First-principles data

Mg3WN4 [Pmn21], (110) surface by r2SCAN meta-GGA => surface energy γ 1.28 J/m²